Calculated properties

ordered Ge₀.₂₅Si₀.₇₅ (P-4m2), Zr dopant on a Si site (Zr_Si), an ordered alloy, on the 2g site with 2 Si + 2 Ge neighbours at a mean 2.38 Å | HSE06 (remark: this method missed its lab check) | only stable charge state 0.00 e
alpha-GeTe, vanadium dopant on a Ge site | HSE06 (remark: this method missed its lab check) | only stable charge state 0.00 e